Computed values

tungsten trioxide (P4̄2₁m, No. 113), bismuth on the tungsten site (Bi_W), 25% Bi doping by DFT-HSE06 (remark: doubtful) -> net spin magnetization integrated over the cell 1 μ_B
Cd₂HgSe₃ (Cm, No. 8), neutral selenium self-interstitial (Seᵢ), supercell size: 30 atoms by DFT-r2SCAN -> theoretical largest energy gap near the Fermi level 0.440 eV, theoretical energy gap between occupied and unoccupied states 0.440 eV
Y4Ga3Au (Cm) by DFT-PBEsol -> average volume per atom 23.2 A^3/atom
Pt₉CuIn₂ (P4/mmm, No. 123) by TM -> optical reflectivity at a wavelength of 589 nm 67.80 %, index of refraction at 589 nm 2.881, Im(ñ) at 589 nm 4.553, index of refraction at 193 nm 1.722, Im(ñ) at 193 nm 1.652
Mg3V2O8 (R-3m), H substituting for O (3-fold site), 1 in 32 by DFT (LDA) -> net spin magnetization integrated over the cell 1 μ_B, maximum site-projected spin moment 1.018 μ_B
B20 PdAl by DFT-r2SCAN -> near-Fermi-level density of states (DOS, window half-width ≈ 0.4 eV) 0.256 states/eV per atom
anti-K2NiF4-type Ca₄As₂O by DFT-PBEsol -> average volume per atom 22.2 A^3/atom
mercuric oxide (P3₂21, No. 154), nickel on the mercury site (Ni_Hg), on 1 of 12 sublattice sites by TM -> net spin magnetization integrated over the cell 2 μ_B, maximum site-projected spin moment 1.574 μ_B
Fe₄Pt₄Ni (I4/mmm, No. 139), (100)-oriented surface, 4.0 Å thin film by DFT-PBEsol -> surface formation energy 2.57 J/m²
In6P2As3Sb (P3m1), neutral In vacancy (site 2 of 6), 36-atom cell by r2SCAN+SOC -> near-Fermi-level density of states (DOS, window half-width ≈ 0.4 eV) 0.493 states/eV per atom
Fe2AlGe (P4/mmm), neutral Fe-on-Al antisite, 32-atom cell by DFT-PBEsol -> near-Fermi-level density of states (DOS, window half-width ≈ 0.4 eV) 0.856 states/eV per atom, spin polarization near the Fermi level -0.37 %, maximum site-projected spin moment 2.293 μ_B
Ca₂Pt₇CuP₃ (I4̄m2, No. 119), neutral calcium monovacancy (V_Ca), supercell size: 26 atoms, reference: pure elements by DFT-PBEsol -> formation energy E_f 3.84 eV
Co₂Pt₂NiAl, (110)-cut slab, around 8 angstroms thick, outermost aluminum swapped out for copper by DFT-PBEsol -> mean distance to the closest neighbouring atom 2.462 Å, thickness t measured between outermost atomic centres 5.766 Å, distance from a substituted site to the nearest host atom in the film 2.444 Å
SnGe4C (Cm), (010) surface, 5.7 Å film by DFT-r2SCAN -> E_vac − EF 4.88 eV
Ga₅AlP₅Sb (Pmm2, No. 25), neutral phosphorus monovacancy (V_P) (site 4 of 5), supercell size: 24 atoms, reference: pure elements by DFT-r2SCAN -> formation energy E_f 3.07 eV
α-copper indium diselenide by BLYP -> theoretical energy gap between occupied and unoccupied states 0.000 eV
rubidium tetrafluoromanganate(II) (C2/m, No. 12), bismuth on the manganese site (Bi_Mn), on 1 of 4 sublattice sites by PBEsol+U -> theoretical energy gap between occupied and unoccupied states 0.681 eV
Li₄CuNBr₂ (Immm, No. 71), (100)-oriented surface, 9.1 Å thin film by DFT-PBEsol -> E_vac − EF 3.37 eV
TiCo₂Se₃ (P2₁/m, No. 11) by rVV10 -> near-Fermi-level density of states (DOS, window half-width ≈ 0.4 eV) 0.880 states/eV per atom, spin polarization near the Fermi level -13.21 %, maximum site-projected spin moment 1.232 μ_B
Ag₅In₃ (P3m1, No. 156) by N12 -> near-Fermi-level density of states (DOS, window half-width ≈ 0.4 eV) 0.332 states/eV per atom
NbSnPt₂S₈ (C2/m, No. 12), neutral tin self-interstitial (Snᵢ), supercell size: 24 atoms by r2SCAN+rVV10 (remark: doubtful: the average over energy may be far from the value at the Fermi level itself, and can even change the other way) -> near-Fermi-level density of states (DOS, window half-width ≈ 0.4 eV) 0.327 states/eV per atom
Sr₂Zn₂GeSn (P6̄m2, No. 187), silicon on the germanium site (Si_Ge), on 1 of 4 sublattice sites by DFT-PBEsol -> substitution energy 0.34 eV
CuZnBi (F4̄3m, No. 216), neutral copper monovacancy (V_Cu), supercell size: 24 atoms by DFT-r2SCAN -> mean outward displacement of first-shell atoms from the defect site -0.037 Å, largest displacement of a host atom 0.289 Å
Ti12InSn3 (Pmmm), neutral Ti vacancy (site 4 of 5), 32-atom cell by DFT-PBEsol -> near-Fermi-level density of states (DOS, window half-width ≈ 0.4 eV) 1.461 states/eV per atom
Sc₃Pd₂Cu (P3̄m1, No. 164), (101̄0)-oriented surface, 11.9 Å thin film by HSE12 -> theoretical electronic band gap 0.00 eV
GaB₂As₂Sb (Imm2, No. 44), (100)-oriented surface, 5.3 Å thin film by DFT-HSE06 (remark: doubtful) -> conduction band minimum below the vacuum level 4.88 eV
HfPtGe (Pnma, No. 62), neutral hydrogen at an interstitial site (Hᵢ), supercell size: 24 atoms, reference: pure elements by PET-OMAD-S+D3(BJ) (machine-learned potential) -> formation energy E_f 0.25 eV
Zr₃S₂Se₄ (P3m1, No. 156), antimony on the selenium site (Sb_Se) (site 4 of 4), on 1 of 16 sublattice sites by HSE06+D3(BJ) (remark: doubtful: it includes the strain energy of another functional's geometry) -> substitution energy 2.85 eV
beta-selenium dioxide, titanium on the selenium site (Ti_Se) (site 2 of 2), on 1 of 8 sublattice sites by DFT-PBEsol (remark: doubtful: it includes the strain energy of another functional's geometry) -> substitution energy -6.39 eV
MgCu2-type YbFe₂, neutral hydrogen at an interstitial site (Hᵢ), supercell size: 24 atoms by DFT-r2SCAN (remark: 4f moments left out) -> near-Fermi-level density of states (DOS, window half-width ≈ 0.4 eV) 0.962 states/eV per atom, spin polarization near the Fermi level -56.40 %, net spin magnetization integrated over the cell 34.86 μ_B, maximum site-projected spin moment 2.447 μ_B
Ni₅AlAs (P4/mmm, No. 123) by MACE-MPA-0 (machine-learned potential) -> average volume per atom 12.3 A^3/atom
Hf₃IrAl₃Si₂ (P6̄2m, No. 189) by DFT-PBEsol -> second-order elastic constant C33 255.0 GPa, second-order elastic constant C44 97.54 GPa, VRH Poisson's ratio 0.311, longitudinal sound velocity vl (polycrystalline) 4.988 km/s, isotropic aggregate VS 2.614 km/s, Debye temperature ΘD from the average sound velocity 343.4 K